compound; space group; theory; result
rhombohedral MgInGaO₄; R3m; PBEsol on HSE06 bands with spin–orbit coupling; "electron mobility at 300 K (mean over directions) 254.5 cm²/(V s); electron mobility at 300 K (in the basal plane) 276.0 cm²/(V s); electron mobility at 300 K (along c) 211.6 cm²/(V s); electron mobility at 300 K (in the strained plane, on average) 276.0 cm²/(V s); electron mobility at 300 K (normal to the strained plane) 211.6 cm²/(V s)"
monoclinic RbSnH; P2₁/m; PBEsol on HSE06 bands with spin–orbit coupling; "electron mobility at 300 K (mean over directions) 263.5 cm²/(V s); hole mobility at 300 K (mean over directions) 15.91 cm²/(V s)"